DFT-r2SCAN predicts that Y4Mg3Pt2 in P2/m, No. 10 has an E_f of -0.67 eV per atom.
DFT-r2SCAN gives 2-MnP4 an E_f of -0.35 eV per atom.
DFT-r2SCAN predicts that Ag2BeSiS4 in Pc, No. 7 has an E_f of -0.66 eV per atom.
r²SCAN+rVV10 predicts that Mo2Te3Se in P63/mmc has an E_f of -0.41 eV per atom.
DFT-r2SCAN predicts that GdNiGa3Ge in I4/mmm, No. 139 has an E_f of -0.42 eV per atom.
r²SCAN+rVV10 predicts that Mg2Pd3Au in P21/m, No. 11 has an E_f of -0.58 eV per atom.
DFT-r2SCAN gives Li2Mg6Al in C2/m, No. 12 an E_f of -0.03 eV per atom.
DFT-r2SCAN gives MgZnTi2O6 in R3, No. 146 an E_f of -2.95 eV per atom.
r²SCAN+rVV10 predicts that BaAl2Sb2O7 in R32, No. 155 has an E_f of -2.58 eV per atom.
DFT-PBEsol predicts that ScZr2N3 in Immm has an E_f of -2.02 eV per atom.
DFT-r2SCAN gives Ba8Nb7O24 in P-3m1, No. 164 an E_f of -3.18 eV per atom.
DFT-r2SCAN predicts that FeRh36Sn23 in R3, No. 146 has an E_f of -0.33 eV per atom.
DFT-r2SCAN gives LiSrBS3 in Pnma, No. 62 an E_f of -1.45 eV per atom.
DFT-HSE06 predicts that BaPt2S3 in P41212, No. 92 has an E_f of -1.19 eV per atom.
PBE0 predicts that Ca7ScF16 in Fm-3m, No. 225 has an E_f of -4.02 eV per atom.
DFT-r2SCAN gives Fe2CrGe in Fm-3m, No. 225 an E_f of 0.12 eV per atom.